Simulation summary

Q: What does HSE06 on r2SCAN+rVV10 geometries give for w-ZnO:Cd with Cd at 25% of cation sites ((0001) film at +1% biaxial strain, one quasi-random Zn36Cd12O48 cell) (remark: this method missed its lab check)?
A: The computed band gap (counting any defect levels) is 2.02 eV.

Q: What does HSE06 on r2SCAN+rVV10 geometries give for Al0.75Sc0.25N:Zn,O (rock salt, Zn cation fraction 2.08%, O anion fraction 2.08%) (stress-free, one quasi-random Al35Sc12ZnN47O cell) (remark: this method missed its lab check)?
A: The computed band gap (counting any defect levels) is 3.10 eV.

Task: estimate the PBEsol result for lanthanum-doped Hf0.5Zr0.5O2, monoclinic P21/c polymorph, 6.25% cation-site substitution, 1.56% of O sites vacant as compensation (stress-free, one quasi-random Hf15Zr15La2O63 cell) (remark: not checked against measurements).
Answer: computed band gap (counting any defect levels) 3.49 eV

Q: What does HSE06 on r2SCAN+rVV10 geometries give for polar orthorhombic (Pca21) ZrO2 with In on 3.12% of the cation sites and Ta on 3.12% of the cation sites (stress-free, one quasi-random Zr30InTaO64 cell, uniform polarization reversal with the polar and spacer layers swapping roles) (remark: the band's highest image may be no saddle; another path to the same state is lower)?
A: The computed band gap (at the transition state) is 5.88 eV.

Q: What does HSE06 on r2SCAN+rVV10 geometries give for NaCl-type Al0.67Sc0.33N with B substituting 16.7% of the cations (stress-free, one quasi-random Al24Sc16B8N48 cell) (remark: this method missed its lab check)?
A: The computed band gap (counting any defect levels) is 2.73 eV.

Q: What does HSE06 on r2SCAN+rVV10 geometries give for Sc-substituted wurtzite GaN (33.3% of all cation sites) with substitution limited to every second c-plane cation layer (stress-free, Ga32Sc16N48 cell, lowest unconstrained path found for polarization reversal in 48 formula units)?
A: The computed band gap (at the transition state) is 2.99 eV.

Task: estimate the HSE06 on r2SCAN+rVV10 geometries result for layered hexagonal (held flat) Al0.67Sc0.33N with La on 8.33% of the cation sites (clamped to the wurtzite phase's (0001) plane at 0% biaxial strain, one quasi-random Al28Sc16La4N48 cell) (remark: this method missed its lab check).
Answer: computed band gap (counting any defect levels) 2.18 eV

Q: What does DD-PBE0 on r2SCAN+rVV10 geometries give for anatase TiO2 with 1 In for Ti and 1 P for Ti in 8 formula units (lowest arrangement found, stress-free, space group Cm) (remark: not checked against measurements)?
A: The computed band gap is 3.95 eV.

Q: What does r2SCAN+rVV10 give for wurtzite AlN with Zn on 16.7% of the cation sites and Si on 16.7% of the cation sites ((0001) film at -2% biaxial strain, one quasi-random Al32Zn8Si8N48 cell) (remark: the same calculation in HSE06 missed its lab check)?
A: The computed band gap (counting any defect levels) is 3.14 eV.

Q: What does HSE06 give for GaN (wurtzite), Sc content 50% of all cation sites, adjacent basal planes filled in turn by Sc (stress-free, Ga24Sc24N48 cell) (remark: this method missed its lab check)?
A: The computed band gap (counting any defect levels) is 3.57 eV.

Q: What does r2SCAN+rVV10 give for Pca2₁ HfO2 with 12.5% Y on cation sites and 6.25% F on anion sites (stress-free, one quasi-random Hf28Y4O60F4 cell) (remark: not checked against measurements)?
A: The computed band gap (counting any defect levels) is 4.90 eV.

Task: estimate the HSE06 on r2SCAN+rVV10 geometries result for antipolar orthorhombic (Pbca) ZrO2 with Y on 6.25% of the cation sites, Ga on 6.25% of the cation sites and compensating vacancies on 3.12% of the O sites (stress-free, one quasi-random Zr28Y2Ga2O62 cell) (remark: not checked against measurements).
Answer: computed band gap (counting any defect levels) 5.20 eV

Q: What does HSE06 on r2SCAN+rVV10 geometries give for cubic zinc-blende GaN with 8.33% of the cations substituted by Gd (stress-free, one quasi-random Ga44Gd4N48 cell) (remark: this method missed its lab check; 4f levels left out)?
A: The computed band gap (counting any defect levels) is 3.05 eV.

Q: What does HSE06 on r2SCAN+rVV10 geometries give for anatase TiO2 with 4 Sc for Ti and 4 Sb for Ti in 8 formula units (lowest arrangement found, stress-free, space group I-4m2) (remark: not checked against measurements)?
A: The computed band gap is 4.61 eV.

Q: What does r²SCAN give for w-GaN:In with In at 33.3% of cation sites ((0001) film at +2% biaxial strain, one quasi-random Ga32In16N48 cell) (remark: the same calculation in HSE06 missed its lab check)?
A: The computed band gap (counting any defect levels) is 1.17 eV.

Task: estimate the HSE06 on r2SCAN+rVV10 geometries result for the 180° domain wall on (10-10) in wurtzite InN (the zigzag inversion boundary IDB*, at +4% biaxial strain across the polar axis) (remark: not checked against measurements; small changes of the gap are unreliable).
Answer: computed band gap (of a single domain, on the supercell's k-mesh) 0.50 eV, computed band gap (with the walls, on the supercell's k-mesh) 0.50 eV, VBM position relative to the single-domain VBM 0.00 eV and conduction band offset relative to a single domain 0.00 eV

Q: What does HSE06 on r2SCAN+rVV10 geometries give for an α-In2Se3 vdW bilayer stacked AcBbA BcCaB with fourfold coordination in the two inner cation planes (at +1% biaxial strain, sites lettered from the bottom, anions in capitals) (remark: not checked against measurements; a layer's own planes slip at some shifts, so it may keep its form only by symmetry)?
A: The computed band gap is 1.24 eV.

Task: estimate the HSE06 on r2SCAN+rVV10 geometries result for polar orthorhombic (Pca21) Hf0.5Zr0.5O2 with Ge on 6.25% of the cation sites ((001) film at -3% biaxial strain, one quasi-random Hf15Zr15Ge2O64 cell) (remark: not checked against measurements).
Answer: computed band gap (counting any defect levels) 5.37 eV

Q: What does HSE06 on r2SCAN+rVV10 geometries give for the noncentrosymmetric orthorhombic Pca2₁ polymorph of Hf0.5Zr0.5O2 ((111) film at +3% biaxial strain, one quasi-random Hf16Zr16O64 cell, uniform polarization reversal through the tetragonal structure) (remark: the tetragonal structure is no minimum here, so the path may pass by others)?
A: The computed band gap (at the transition state) is 5.81 eV.

Task: estimate the PBEsol result for lanthanum–titanium co-doped tetragonal Hf0.5Zr0.5O2 (P42/nmc), on 6.25% and 3.12% of cation sites respectively, with 1.56% of O sites vacant as compensation (stress-free, one quasi-random Zr15Hf14La2TiO63 cell) (remark: not checked against measurements).
Answer: computed band gap (counting any defect levels) 3.53 eV

Q: What does HSE06 on r2SCAN+rVV10 geometries give for the polar Pca2₁ phase of Hf0.5Zr0.5O2 with 6.25 cat.% Cr and compensating vacancies on 1.56% of O sites (stress-free, one quasi-random Hf15Zr15Cr2O63 cell) (remark: not checked against measurements)?
A: The computed band gap (counting any defect levels) is 4.47 eV.

Task: estimate the HSE06 on r2SCAN+rVV10 geometries result for tetragonal Hf0.5Zr0.5O2:Sc,Ta (P42/nmc, 12.5% Sc and 12.5% Ta relative to all cations) (stress-free, one quasi-random Hf12Zr12Sc4Ta4O64 cell) (remark: not checked against measurements).
Answer: computed band gap (counting any defect levels) 5.55 eV

Task: estimate the HSE06 result for tetragonal HfO2:Lu,Nb (P42/nmc, 12.5% Lu and 12.5% Nb relative to all cations) (stress-free, one quasi-random Hf24Lu4Nb4O64 cell) (remark: not checked against measurements; the tetragonal cell is distorted, and is tetragonal only on average).
Answer: computed band gap (counting any defect levels) 4.86 eV

Task: estimate the HSE06 on r2SCAN+rVV10 geometries result for ZrO2 in the polar orthorhombic Pca2_1 structure with Y replacing 6.25% and Ti replacing 3.12% of the cations, charge-balanced by vacancies on 1.56% of the O sites (stress-free, one quasi-random Zr29Y2TiO63 cell, uniform polarization reversal with the polar and spacer layers swapping roles).
Answer: computed band gap (at the transition state) 4.45 eV

Task: estimate the r2SCAN+rVV10 result for layered hexagonal AlN co-doped with 8.33 cat% Ca and 8.33 cat% Ti, held flat (stress-free, one quasi-random Al40Ca4Ti4N48 cell) (remark: the same calculation in HSE06 missed its lab check).
Answer: computed band gap (counting any defect levels) 1.49 eV

Q: What does HSE06 on r2SCAN+rVV10 geometries give for polar orthorhombic (Pca21) HfO2 with Lu on 12.5% of the cation sites and Ta on 12.5% of the cation sites (stress-free, one quasi-random Hf24Lu4Ta4O64 cell, uniform polarization reversal through the tetragonal structure)?
A: The computed band gap (at the transition state) is 5.44 eV.

Task: estimate the r2SCAN+rVV10 result for indium-doped ZrO2, monoclinic P21/c polymorph, 6.25% cation-site substitution, 1.56% of O sites vacant as compensation (stress-free, one quasi-random Zr30In2O63 cell) (remark: not checked against measurements).
Answer: computed band gap (counting any defect levels) 3.79 eV

Q: What does PBEsol give for lanthanum-doped Hf0.5Zr0.5O2, monoclinic P21/c polymorph, 6.25% cation-site substitution, 1.56% of O sites vacant as compensation (clamped to the polar phase's (111) plane at 0% biaxial strain, in its own lowest orientation, one quasi-random Hf15Zr15La2O63 cell) (remark: not checked against measurements; the monoclinic phase is strongly distorted)?
A: The computed band gap (counting any defect levels) is 3.44 eV.

Task: estimate the HSE06 result for polar o-phase HfO2 with Si on 6.25% of cation sites, the dopants occupying neighbouring cation planes one after another, perpendicular to the Pca2_1 c axis (stress-free, Hf30Si2O64 cell) (remark: not checked against measurements).
Answer: computed band gap (counting any defect levels) 6.09 eV

Q: What does r2SCAN+rVV10 give for tetragonal (P42/nmc) ZrO2 with Ce on 6.25% of the cation sites (clamped to the polar phase's (001) plane at -2% biaxial strain, in its own lowest orientation, one quasi-random Zr30Ce2O64 cell) (remark: not checked against measurements)?
A: The computed band gap (counting any defect levels) is 2.83 eV.

Task: estimate the HSE06 result for the polar Pca2₁ phase of HfO2 with 12.5 cat.% Lu and compensating vacancies on 3.12% of O sites (stress-free, one quasi-random Hf28Lu4O62 cell) (remark: not checked against measurements).
Answer: computed band gap (counting any defect levels) 5.44 eV

Q: What does r²SCAN give for antipolar orthorhombic (Pbca) Hf0.5Zr0.5O2 with Nb on 12.5% of the cation sites and charge-compensating vacancies on 3.12% of the cation sites (stress-free, one quasi-random Zr14Hf13Nb4O64 cell) (remark: not checked against measurements)?
A: The computed band gap (counting any defect levels) is 3.27 eV.